hexagonal Ru3Ir (space group P63/mmc), Fe_{Ru}, 1 in 18
functional: DFT (LDA)
remark: doubtful: it includes the strain energy of another functional's geometry
ΔE_sub: 0.20 eV

Cd2SnBr6 (space group C2/m), Al substituting for Cd, 1 in 8
functional: rVV10
remark: doubtful: the cell may not be fully relaxed
ΔE_sub: 0.90 eV

orthorhombic La2Pt4CuSi3 (space group C222), Zn_{Pt} (site 1 of 3), 1 in 12
functional: DFT (PBEsol)
ΔE_sub: 1.14 eV

orthorhombic BaYAgTe3 (space group Cmcm), Sb_{Te} (3-fold site), 1 in 18
functional: DFT (PBEsol)
remark: doubtful
ΔE_sub: 1.66 eV

tetragonal Sr3AlO4F (space group I4/mcm), Cd_{Al}, 1 in 4
functional: hybrid DFT (HSE06)
remark: doubtful: it includes the strain energy of another functional's geometry
ΔE_sub: 8.54 eV

trigonal FeIr2 (space group P-3m1), Co_{Fe}, 1 in 9
functional: MACE-MPA-0 (machine-learned potential)
ΔE_sub: 0.08 eV

CaAl2Te4 (space group Cccm), As substituting for Te (site 2 of 2), 1 in 16
functional: hybrid DFT (HSE06)
remark: doubtful: it includes the strain energy of another functional's geometry
ΔE_sub: 1.90 eV

rhombohedral Pb3Sn2S2Se3 (space group R3m), Te_{S} (next to 6 Pb), 1 in 8
functional: vdW-DF3-opt1
remark: doubtful: it includes the strain energy of another functional's geometry
ΔE_sub: 0.88 eV

Ag2CdSnSSe3 (space group Cm), I substituting for Se (site 2 of 2), 1 in 12
functional: r2SCAN+D3(BJ)
ΔE_sub: 0.51 eV

tetragonal In4NPAs2 (space group P-42m), S_{As}, 1 in 8
functional: DFT (PBEsol)
ΔE_sub: -1.03 eV

orthorhombic Ga5Al2As7 (space group Imm2), Ge_{Ga} (site 3 of 3), 1 in 10
functional: hybrid DFT (HSE06)
remark: doubtful: it includes the strain energy of another functional's geometry
ΔE_sub: 1.80 eV

orthorhombic Sr2CaZn3Sn4 (space group C222), Ba_{Sr}, 1 in 6
functional: r2SCAN+rVV10
remark: doubtful: it includes the strain energy of another functional's geometry
ΔE_sub: -0.28 eV

GeSiO4 (space group I-4), Ga substituting for Ge, 1 in 5
functional: DFT (PBEsol)
ΔE_sub: 2.29 eV

orthorhombic CaZrO3, K_{Zr}, 1 in 8
functional: DFT (PBEsol)
ΔE_sub: 13.26 eV

rhombohedral Li2BaMg2Si2 (space group R-3m), Cd_{Li}, 1 in 14
functional: PET-MAD-S 1.6 (machine-learned potential)
ΔE_sub: 0.38 eV

rhombohedral Zr2PS2 (space group R-3m), I_{S}, 1 in 14
functional: MACE-MPA-0 (machine-learned potential)
remark: doubtful: it includes the strain energy of another functional's geometry
ΔE_sub: 0.66 eV

α-WP2, Sb_{W}, 1 in 12
functional: DFT (r2SCAN)
ΔE_sub: 4.66 eV

hexagonal SrIrZn2 (space group P63/mmc), Al_{Zn}, 1 in 16
functional: hybrid DFT (HSE06)
remark: doubtful: the cells may differ in a second way, such as a distortion that only some of them made, so their differences needn't come from the stated change
ΔE_sub: -0.91 eV

CaRuRhC2 (space group I-4m2), Ag substituting for Ru, 1 in 5
functional: r2SCAN-L
remark: doubtful: it includes the strain energy of another functional's geometry
ΔE_sub: 2.20 eV

Cr3Si-type Nb3Si, Mn_{Nb}, 1 in 24
functional: DFT (r2SCAN)
ΔE_sub: 0.67 eV

D024 TiPt3 (space group P63/mmc), Ge substituting for Ti (site 2 of 2), 1 in 12
functional: MS2
remark: doubtful: it includes the strain energy of another functional's geometry
ΔE_sub: 2.48 eV

rhombohedral Ag3NO3Se (space group R3c), Br_{O}, 1 in 12
functional: DFT (PBEsol)
ΔE_sub: 0.84 eV

cubic LaTa4O12 (space group Im-3m), Nb_{Ta}, 1 in 8
functional: MS-B86bl
remark: doubtful: it includes the strain energy of another functional's geometry
ΔE_sub: 0.52 eV

ikunolite (Bi4S3) (space group R-3m), Te_{S} (6-fold site), 1 in 12
functional: DFT (r2SCAN)
remark: doubtful: it includes the strain energy of another functional's geometry
ΔE_sub: 0.80 eV